Computed values

Compound & Symmetry & Theory & Result \\
\hline
GaRh$_{12}$Sb$_{11}$Se$_{12}$ & P3 & r²SCAN+rVV10 & ρ$_{calc}$ 8.40 g cm⁻³; decomposition energy (negative if stable) 41 meV/atom; E$_{coh}$ 4.39 eV atom⁻¹; electronic density of states at the Fermi level N(E$_F$) 0.16 per eV per atom \\
Zn2InSbTe2 & Imm2 & r²SCAN+rVV10 & compression modulus 48 GPa \\
Na$_3$Ta$_8$N$_{12}$ (101) & C2/m & r2SCAN & vacuum work function 2.85 eV \\
CuAlGe$_2$P$_4$ & Pc & r2SCAN & ρ$_{calc}$ 3.84 g cm⁻³; decomposition energy (negative if stable) 13 meV/atom; E$_{coh}$ 3.89 eV atom⁻¹ \\